Calculated properties

1. monoclinic TiGe3Te8 (P2): r²SCAN (remark: doubtful: the cell and its end members may not have kept one structure) excess enthalpy over a mechanical mixture of Pbcn GeTe2 and Pbcn TiTe2 32.62 meV/atom